Simulation summary

| crystal | symmetry | system | method | remark | result |
|---|---|---|---|---|---|
| BuNH2 adsorbed on bare θ-TaN(0001), ending in Ta | - | molecular adsorption, coverage 1.12 nm⁻² | vdW-DF2 | the same calculation in r2SCAN+rVV10 missed its lab check; the surface is metastable, as it has a lower form | adsorption energy (negative if bound) -1.24 eV |
| Al | #225 | complex of substitutional Si_Al with off-centre F_Al, 108-site cell, d_pair = 3.27 Å, site-to-site distance 3.99 Å, 2 host neighbors in common, CN(F–Al) = 3 | RPBE on rescaled r2SCAN geometries | the same calculation in r2SCAN missed its lab check on indium's pairs in Cu and Ag; takes r2SCAN's k-mesh correction, which is too large for this functional; may include binding to the vacancy beside F | binding energy (positive if they attract) -0.002 eV |